- monoclinic Na$_2$MnNpCl$_8$ (P2/m): r²SCAN+U+rVV10 formation enthalpy -1.96 eV per atom
- RbAg3HfS4 (P-43m): r²SCAN+rVV10 formation enthalpy -0.87 eV per atom
- Hf6Fe5Ga (Immm): r2SCAN formation enthalpy -0.17 eV per atom
- CrSbO4 (Cmmm): r²SCAN+U formation enthalpy -1.99 eV per atom